Simulation summary

We ran r2SCAN+rVV10 on the reaction Si-CH3 + H2 → Si-H + CH4 of one molecule with one Si-CH3 bond in hydrogenated amorphous silicon carbon nitride (SiCN:H) with 39 at.% H (model composition Si36N22C28H54) (at one 1.87 Å bond picked as typical, with the attacked Si bonded to 1 H and 3 C, and the leaving C to 3 H and 1 Si at angles of 105°, 113° and 114° to the bond, with the molecule beside it, before it reacts) (remark: the glass is a bond-switching model) and found that its d(Si–C) between the attacked and leaving atoms is 1.87 Å, its Si–H distance (attacked atom to the molecule's attacking atom) is 4.81 Å, its distance between the attacking H of the molecule and the transferred H is 0.75 Å and its distance between the leaving-group carbon and the transferring hydrogen is 4.11 Å.
We ran r2SCAN+rVV10 on the reaction Si-C + H2 → Si-H + H-C of one molecule with one Si-C bond in hydrogen-free silicon oxycarbide glass with 9 atomic percent carbon (simulated as Si42C10O64) (at one 1.89 Å bond picked as typical, with the attacked Si bonded to 3 O and 1 C, and the leaving C to 4 Si at angles of 107°, 114° and 117° to the bond, with the molecule beside it, before it reacts) (remark: the glass is a bond-switching model) and found that its d(Si–C) between the attacked and leaving atoms is 1.89 Å, its Si–H distance (attacked atom to the molecule's attacking atom) is 3.76 Å, its distance between the attacking H of the molecule and the transferred H is 0.75 Å and its distance between the leaving-group carbon and the transferring hydrogen is 4.32 Å.